Simulation summary

## a-InGaZnO4 (cooling rate 270 K/ps), O atom (bonded to 1 In, 1 Ga and 1 Zn; 3.27 Å from the defect) at an O vacancy holding two H (charge +2; as one H on metal and a hydroxyl; the missing O was bonded to 2 Ga and 1 Zn; nearest metals Ga at 1.8 Å, Zn at 1.9 Å, Ga at 2.4 Å, In at 2.8 Å and Zn at 3.6 Å)
LAK on r2SCAN geometries results
remark: such values missed their lab check; a learned potential made the glass; includes a lasting rearrangement of the glass
¹⁷O QCC (C_Q): 4.10 MHz